First-principles data

With HSE06-D3(BJ)//r²SCAN+rVV10, we obtain for an inhibitor layer of acetylacetone (enol) (bound by Hacac + OH* → C5H7O2* + H2O) on amorphous TiO2 with 4.1 OH per nm² (1.46 nm² cell) (remark: r2SCAN+rVV10 missed its lab check on layers' densities and losses; one patch of a glass that a learned potential made; sensitive to the site) a stepwise reaction energy per added molecule for a coverage increase from 0 to 0.7 molecules/nm² of -1.08 eV, a stepwise reaction energy per added molecule for a coverage increase from 0.7 to 1.4 molecules/nm² of -0.62 eV, a stepwise reaction energy per added molecule for a coverage increase from 1.4 to 2 molecules/nm² of -0.16 eV and a stepwise reaction energy per added molecule for a coverage increase from 2 to 2.7 molecules/nm² of 0.18 eV.
Calculations on an inhibitor layer of CF3COOH (bound by CF3COOH → C2O2F3* + ½ H2) on clean Cu(111) surface (surface cell area 1.48 nm²) with RPBE//r²SCAN+rVV10 (remark: r2SCAN+rVV10 missed its lab check on layers' densities and losses) yield a stepwise reaction energy per added molecule for a coverage increase from 0 to 0.7 molecules/nm² of 0.07 eV, a stepwise reaction energy per added molecule for a coverage increase from 0.7 to 1.3 molecules/nm² of 0.22 eV, a stepwise reaction energy per added molecule for a coverage increase from 1.3 to 2 molecules/nm² of 0.20 eV, a stepwise reaction energy per added molecule for a coverage increase from 2 to 2.7 molecules/nm² of 0.40 eV, a stepwise reaction energy per added molecule for a coverage increase from 2.7 to 3.4 molecules/nm² of 0.37 eV and a stepwise reaction energy per added molecule for a coverage increase from 3.4 to 4 molecules/nm² of 0.13 eV.
Calculations on an inhibitor layer of benzaldehyde (bound by benzaldehyde → benzaldehyde*) on non-crystalline HfO2 with 6.7 surface OH groups per square nanometer (surface cell area 1.19 nm²) with r²SCAN+rVV10 (remark: this method missed its lab check on layers' densities and losses; one more molecule would fit; one patch of a glass that a learned potential made; this layer may not form) yield a stepwise reaction energy per added molecule for a coverage increase from 0 to 0.8 molecules/nm² of -1.38 eV and a stepwise reaction energy per added molecule for a coverage increase from 0.8 to 1.7 molecules/nm² of -0.77 eV.
Calculations on an inhibitor layer of pyrrole (bound by pyrrole + OH* → C4H4N* + H2O) on amorphous Al2O3 with 7.2 OH per nm² (1.11 nm² cell) with r²SCAN+rVV10 (remark: this method missed its lab check on layers' densities and losses; one patch of a glass that a learned potential made; sensitive to the site; the slab has a lower form; this layer may not form) yield a stepwise reaction energy per added molecule for a coverage increase from 0 to 0.9 molecules/nm² of 0.09 eV, a stepwise reaction energy per added molecule for a coverage increase from 0.9 to 1.8 molecules/nm² of 0.17 eV, a stepwise reaction energy per added molecule for a coverage increase from 1.8 to 2.7 molecules/nm² of 0.27 eV and a stepwise reaction energy per added molecule for a coverage increase from 2.7 to 3.6 molecules/nm² of 0.91 eV.